Computed values

Task: estimate the GGA-PBEsol result for Cu2Ag2LiCl5 in Cm, No. 8.
Answer: CBM effective mass 0.37 m_e

Task: estimate the rev-vdW-DF2 result for GeBiSbTe4 in R3m, No. 160.
Answer: CBM effective mass 0.09 m_e

Q: What does r²SCAN give for SnTlCsCl6 in F-43m, No. 216?
A: The CBM effective mass is 0.55 m_e.

Task: estimate the r2SCAN+D3(BJ) result for W2MoS6 in Cm, No. 8 (remark: doubtful).
Answer: CBM effective mass 0.52 m_e